DFT results

Compound; System; Theory; Remark; Quadrupole coupling C_Q of ⁷¹Ga [MHz]; Field-gradient asymmetry η
amorphous InGaZnO4; "Ga atom (bonded to 4 O; 3.95 Å from the defect) at interstitial H (charge +1; as a hydroxyl; nearest metals Ga at 2.5 Å, Ga at 2.6 Å, In at 2.6 Å, Ga at 2.9 Å and Zn at 3.1 Å)"; r2SCAN meta-GGA; "such values missed their lab check; a learned potential made the glass"; 22.8; 0.36